First-principles data

Task: estimate the rVV10 result for SrI2 (strontium diiodide) [R-3m] (remark: without LO-TO splitting).
Answer: highest optical phonon frequency at Γ 132 1/cm

Q: What does LDA give for HfSi (hafnium monosilicide) [P6_3/mmc]?
A: The N(E) within ~0.2 eV of EF is 0.164 states/eV per atom and the relative energy E_rel (reference: Pnma structure) is 773.4 meV atom⁻¹.

Q: What does PET-MAD-S 1.6 (machine-learned potential) give for Hg3SSe2 [P3m1] (remark: without LO-TO splitting)?
A: The highest optical phonon frequency at Γ is 260 1/cm.

Task: estimate the LDA result for ReFe2In [Fm-3m].
Answer: bulk modulus 257 GPa